DFT (r2SCAN) run on RbAg3Se2 in P-3m1 finished: magnetic moment per atom = 0.0 μB/atom
hybrid DFT (HSE06) run on Rb₃ScNb₂O₈ in P3̄m1, No. 164 finished: theoretical direct band gap = 5.74 eV